First-principles data

In2PAs (space group Pca21), neutral P vacancy, 32-atom cell, from the pure elements / r2SCAN+SOC (remark: doubtful: it includes the strain energy of another functional's geometry) / defect formation enthalpy ΔH_f: 1.9 eV
PtNi6Ge (space group P-6m2), neutral N at an interstitial site, relative to the pure elements, supercell of 24 atoms / PBEsol / defect formation enthalpy ΔH_f: 0.2 eV
MgIn7 (space group Fm-3m), neutral interstitial Mg, Mg-rich case, periodic cell with 32 atoms / PBEsol (remark: doubtful) / defect formation enthalpy ΔH_f: 0.8 eV
LaZnSi (space group P63/mmc), neutral vacancy on the La sublattice (site 2 of 2), relative to the pure elements, supercell of 36 atoms / r2SCAN+SOC (remark: doubtful: it includes the strain energy of another functional's geometry) / defect formation enthalpy ΔH_f: 4.2 eV
LaCuAlSi2 (space group I-4m2), neutral vacancy on the Al sublattice, relative to the pure elements, supercell of 25 atoms / HSE06 (remark: doubtful: it includes the strain energy of another functional's geometry) / defect formation enthalpy ΔH_f: 0.8 eV
Zr3MnAl3Si2 (space group P-62m), neutral Zr-on-Si antisite, relative to the pure elements, supercell of 27 atoms / r2SCAN / defect formation enthalpy ΔH_f: 4.4 eV
WRu3Ge4 (space group R3), neutral Ge-on-W antisite, relative to the pure elements, supercell of 32 atoms / SevenNet-0 (machine-learned potential) / defect formation enthalpy ΔH_f: 0.7 eV
TaNbW6 (space group Cmmm), neutral vacancy on the Nb sublattice, relative to the pure elements, supercell of 32 atoms / vdW-DF3-opt2 (remark: doubtful: it includes the strain energy of another functional's geometry) / defect formation enthalpy ΔH_f: 4.6 eV
InAl3As4 (space group I212121), neutral vacancy on the As sublattice (next to 3 Al and 1 In), relative to the pure elements, supercell of 32 atoms / SevenNet-0 (machine-learned potential) / defect formation enthalpy ΔH_f: 2.6 eV
SrBiVO5 (space group P-1), neutral V vacancy, 32-atom cell, from the pure elements / SCAN (remark: doubtful: it includes the strain energy of another functional's geometry) / defect formation enthalpy ΔH_f: 12.3 eV
Sr2Mg5In3 (space group P-4m2), neutral In-on-Sr antisite, relative to the pure elements, supercell of 30 atoms / LDA (remark: doubtful: it includes the strain energy of another functional's geometry) / defect formation enthalpy ΔH_f: 1.7 eV
AuAg12Sn6 (space group R-3), neutral O at an interstitial site, relative to the pure elements, supercell of 38 atoms / r2SCAN / defect formation enthalpy ΔH_f: 0.4 eV